At the DFT-r2SCAN level, Cl substituting for Sc at the Σ5 (210)[001] symmetric tilt grain boundary in L12 Al3Sc (most stable site, one solute atom per 1.12 nm²) shows a shortest Cl-Al distance from the solute of 2.47 angstrom, a shortest Cl-Sc distance from the solute of 2.86 angstrom and an atomic volume of the Cl solute (Voronoi) of 22.4 Å³.

At the r2SCAN+rVV10 level, Cl substituting for Cu at the coincidence interface of Al-terminated θ-CuAl2(001) with two sheets of graphene (most stable site, one solute atom per 1.08 nm², matched at 3:20 surface cells, rotated by 15°, graphene strained by 3.5% and -0.4%) (remark: an idealized interface, with no sites tried inside the graphene) shows a shortest Cl-Al distance from the solute of 2.34 angstrom, a shortest Cl-C distance from the solute of 2.94 angstrom and an atomic volume of the Cl solute (Voronoi) of 21.9 Å³.

According to DFT-r2SCAN, Cl substituting for Al at the metastable form of the coincidence interface of Al3Sc(111) with N-terminated wurtzite AlN(000-1) (most stable site, one solute atom per 1.16 nm², matched at 4:13 surface cells, rotated by 13.9°, AlN strained by 3.2% and 3.2%) (remark: an idealized interface, with no sites tried inside the AlN; the clean interface may be only metastable) has a shortest Cl-Al distance from the solute of 2.44 angstrom, a shortest Cl-Sc distance from the solute of 2.54 angstrom, a shortest Cl-N distance from the solute of 2.91 angstrom, a Bader charge of the chlorine solute of -0.94 e and an atomic volume of the Cl solute (Voronoi) of 20.7 Å³.